orthorhombic PtSi (Pnma), (001) surface plane, 5.9 Å thick layer; DFT (LDA); work function φ 4.8 eV [observed: PtSi (Pnma): work function 5.4 eV (approximate mid-value of reported values)]
NiWO4 (P2/c), neutral Ni vacancy, 24-atom cell, from the pure elements; DFT (r2SCAN) (remark: not the ground state); formation energy E_f 4.8 eV
NiPtAs4 (P21/c); DFT-PBEsol; lattice parameter along the a axis 5.847 Å; cell parameter along the b axis 5.852 Å; lattice parameter c 5.858 Å
KFeSe2 (C2/c); DFT-PBE (remark: not the ground state); theoretical bandgap 0.0 eV